solid Gd(C12H22NO2)3 (C12H22NO2 has SMILES CCC(C=C([O-])C(C)(C)C)=NCCOC), molecular crystal, space group P-1, 2 formula units per primitive cell, hypothetical packing copied from the Nd analogue
functional: r2SCAN+rVV10//rev-vdW-DF2
remark: the same calculation in rev-vdW-DF2 missed its lab check on differences between like compounds; melting and decomposition are ignored
log10 of the vapor pressure in Pa at 25 °C: -13.9
log10 of the vapor pressure in Pa at 225 °C: -0.5
log10 of the vapor pressure in Pa at 275 °C: 1.3
log10 of the vapor pressure in Pa at 325 °C: 2.7
T<sub>sub</sub> at a vapor pressure of 1 Torr: 576 K

solid Zr(C11H19O2)4 (C11H19O2 has SMILES CC(C)C(=O)C=C([O-])CC(C)(C)C), hypothetical C2/c molecular crystal with 2 formula units in the primitive cell, packing taken from the Hf analog
functional: rev-vdW-DF2
remark: this method missed its lab check on differences between like compounds; melting and decomposition are ignored; this method overstates metal-organics' vapor pressures, on average over tenfold; a very soft mode may overstate the entropy and pressure; this functional's sublimation energies depend on the pseudopotentials
log10 of the vapor pressure in Pa at 25 °C: -13.1
log10 of the vapor pressure in Pa at 200 °C: -0.1
log10 of the vapor pressure in Pa at 250 °C: 2.0
log10 of the vapor pressure in Pa at 300 °C: 3.7
T<sub>sub</sub> at a vapor pressure of 1 Torr: 528 K

solid La(thd)3(bipy), hypothetical P-1 molecular crystal with 2 formula units in the primitive cell, packing taken from the Dy analog
functional: PBE0-D4//rev-vdW-DF2
remark: the same calculation in rev-vdW-DF2 missed its lab check on differences between like compounds; melting and decomposition are ignored; this method overstates metal-organics' vapor pressures, on average over tenfold; a very soft mode may overstate the entropy and pressure
log10 of the vapor pressure in Pa at 25 °C: -7.7
log10 of the vapor pressure in Pa at 175 °C: 2.9
log10 of the vapor pressure in Pa at 225 °C: 4.9
log10 of the vapor pressure in Pa at 275 °C: 6.6
T<sub>sub</sub> at a vapor pressure of 1 Torr: 433 K

solid Os(tfac)2(CO)2, hypothetical molecular crystal isostructural with the Ru analogue, space group P-1, 2 f.u. per primitive cell, ordered approximation to a disordered crystal
functional: rev-vdW-DF2
remark: this method missed its lab check on differences between like compounds; melting and decomposition are ignored; this method overstates metal-organics' vapor pressures, on average over tenfold; this functional's sublimation energies depend on the pseudopotentials
log10 of the vapor pressure in Pa at 25 °C: -0.3
log10 of the vapor pressure in Pa at 75 °C: 2.2
log10 of the vapor pressure in Pa at 125 °C: 4.1
T<sub>sub</sub> at a vapor pressure of 1 Torr: 346 K

solid Al2(C7H17N2O)2(Me)4 (C7H17N2O has SMILES CN(C)CC([O-])CN(C)C), hypothetical molecular crystal, packing as in the In analogue, space group P-1, 1 formula unit per primitive cell, disorder removed by choosing one ordered arrangement
functional: PBE0-D4//rev-vdW-DF2
remark: the same calculation in rev-vdW-DF2 missed its lab check on differences between like compounds; melting and decomposition are ignored; this method overstates metal-organics' vapor pressures, on average over tenfold
log10 of the vapor pressure in Pa at 25 °C: 1.3
log10 of the vapor pressure in Pa at 75 °C: 3.8
log10 of the vapor pressure in Pa at 125 °C: 5.7
log10 of the vapor pressure in Pa at 175 °C: 7.1
T<sub>sub</sub> at a vapor pressure of 1 Torr: 312 K

solid C10H20ClN2Sb (SMILES CC(C)(C)[N]1C=C[N](C(C)(C)C)[Sb]1[Cl]), molecular crystal, space group Pbca, Z = 8
functional: r2SCAN-D4//rev-vdW-DF2
remark: the same calculation in rev-vdW-DF2 missed its lab check on differences between like compounds; melting and decomposition are ignored; the crystal's bond lengths may be wrong, to judge by measurements; the molecule's bonding changes as it leaves the crystal
log10 of the vapor pressure in Pa at 25 °C: -1.2
log10 of the vapor pressure in Pa at 100 °C: 2.3
log10 of the vapor pressure in Pa at 150 °C: 3.9
log10 of the vapor pressure in Pa at 200 °C: 5.1
T<sub>sub</sub> at a vapor pressure of 1 Torr: 370 K

solid Zr(C7H7)(C5H4Me) (C7H7 has SMILES C1=CC=C[CH-]C=C1), molecular solid, P21/c, 4 f.u. per primitive cell
functional: rev-vdW-DF2
remark: this method missed its lab check on differences between like compounds; melting and decomposition are ignored; this method overstates metal-organics' vapor pressures, on average over tenfold; a very soft mode may overstate the entropy and pressure; this functional's sublimation energies depend on the pseudopotentials
log10 of the vapor pressure in Pa at 50 °C: -0.5
log10 of the vapor pressure in Pa at 100 °C: 1.7
log10 of the vapor pressure in Pa at 150 °C: 3.3

solid In2(C5H10N)2(Me)4 (C5H10N has SMILES [NH-]C1CCCC1), molecular crystal, space group P21, hypothetical packing copied from the Al analogue
functional: r2SCAN+rVV10//rev-vdW-DF2
remark: the same calculation in rev-vdW-DF2 missed its lab check on differences between like compounds; melting and decomposition are ignored; the real compound may be bridged, and far less volatile
log10 of the vapor pressure in Pa at 25 °C: -3.4
log10 of the vapor pressure in Pa at 50 °C: -1.7
log10 of the vapor pressure in Pa at 100 °C: 1.1
log10 of the vapor pressure in Pa at 150 °C: 3.2
T<sub>sub</sub> at a vapor pressure of 1 Torr: 396 K

solid Cd(C8H18O4)(hfac)2 (C8H18O4 has SMILES COCCOCCOCCOC), molecular crystal, space group Pna2_1, Z = 4
functional: rev-vdW-DF2
remark: this method missed its lab check on differences between like compounds; melting and decomposition are ignored; this method overstates metal-organics' vapor pressures, on average over tenfold; a very soft mode may overstate the entropy and pressure; this functional's sublimation energies depend on the pseudopotentials
log10 of the vapor pressure in Pa at 25 °C: -3.6
log10 of the vapor pressure in Pa at 75 °C: -0.4
log10 of the vapor pressure in Pa at 125 °C: 2.0
log10 of the vapor pressure in Pa at 175 °C: 3.9
T<sub>sub</sub> at a vapor pressure of 1 Torr: 401 K

solid Os(C17H29)(CO)2H (C17H29 has SMILES CC(C)c1c[c-](C(C)C)c(C(C)C)c1C(C)C), molecular crystal, space group C2/c, 4 formula units per primitive cell, hypothetical packing copied from the Ru analogue, an ordered model of a disordered crystal
functional: r2SCAN+rVV10//rev-vdW-DF2
remark: the same calculation in rev-vdW-DF2 missed its lab check on differences between like compounds; melting and decomposition are ignored
log10 of the vapor pressure in Pa at 25 °C: -4.1
log10 of the vapor pressure in Pa at 75 °C: -1.0
log10 of the vapor pressure in Pa at 125 °C: 1.3
log10 of the vapor pressure in Pa at 175 °C: 3.1
T<sub>sub</sub> at a vapor pressure of 1 Torr: 419 K

solid Ag4(C10H17N2)4 (C10H17N2 has SMILES CC1(C)CC2CC(C)(C)[N-]C2=N1), molecular crystal, space group Fddd, 2 formula units per primitive cell, an ordered model of a disordered crystal
functional: PBE0-D4//rev-vdW-DF2
remark: the same calculation in rev-vdW-DF2 missed its lab check on differences between like compounds; melting and decomposition are ignored; this method overstates metal-organics' vapor pressures, on average over tenfold
log10 of the vapor pressure in Pa at 25 °C: -11.7
log10 of the vapor pressure in Pa at 275 °C: 3.1
log10 of the vapor pressure in Pa at 325 °C: 4.6
log10 of the vapor pressure in Pa at 375 °C: 5.8
T<sub>sub</sub> at a vapor pressure of 1 Torr: 519 K